DFT results

At the r2SCAN+rVV10 level, the reaction La-O + H2O → La-OH + H-O of one molecule with one La-O bond in amorphous LaAlO3 (at one 2.5 Å bond picked as typical, with the attacked La bonded to 8 O, and the leaving O to 1 Al and 3 La at angles of 92°, 98° and 104° to the bond, with the molecule beside it, before it reacts) (remark: a learned potential made the glass; other bonds change too) shows a Bader charge on La at the site of attack of 2.15 e, a Bader charge of the leaving oxygen of -1.51 e, a Bader charge of the oxygen from the molecule of -1.35 e and a q_Bader(transferred H) of 0.63 e. At the r2SCAN+rVV10 level, the reaction La-O + H2O → La-OH + H-O of one molecule with one La-O bond in La2Si2O7 (amorphous) (at the saddle point for one 2.16 Å bond chosen for a low-lying saddle, La under attack bound to 6 O, departing O bound to 3 La at 127° and 138° from the bond) (remark: a learned potential made the glass; the attacked bond doesn't fully break; a higher saddle may lie on the way) shows a Bader charge on La at the site of attack of 2.23 e, a Bader charge of the leaving oxygen of -1.34 e, a Bader charge of the oxygen from the molecule of -1.30 e and a q_Bader(transferred H) of 0.60 e.